First-principles data

With TASK, we obtain for Rb2GeS3 (space group C2/m) a theoretical excess of the least direct gap over the band gap in TASK of 0.06 eV. Calculations on NbIBr2Cl (space group C2/m) with TASK yield a theoretical excess of the least direct gap over the band gap in TASK of 0.03 eV. With TASK, we obtain for NbBO4 (space group I41/amd) a theoretical excess of the least direct gap over the band gap in TASK of 0.02 eV. With TASK, we obtain for SnZn3K2P4 (space group C222) a theoretical excess of the least direct gap over the band gap in TASK of 0.00 eV. Calculations on SnZn2SiN4 (space group Pmn21) with TASK yield a theoretical excess of the least direct gap over the band gap in TASK of 0.00 eV. Calculations on CdLiPO4 (space group Pna21) with TASK yield a theoretical excess of the least direct gap over the band gap in TASK of 0.00 eV. With TASK, we obtain for Zn2Ge2AsP3 (space group C2) a theoretical excess of the least direct gap over the band gap in TASK of 0.34 eV. With TASK, we obtain for spinel tritin tetranitride a theoretical excess of the least direct gap over the band gap in TASK of 0.00 eV.